First-principles data

r²SCAN gives Ba2CuO3 [No. 71] ((001) biaxial strain, ε = -1.6%) a volume per atom of 16.7 Å³/atom.

r²SCAN+D3(BJ)-ATM gives C7H4Cl2Se [P21/m] (remark: doubtful) a low-frequency dielectric constant of 5.0.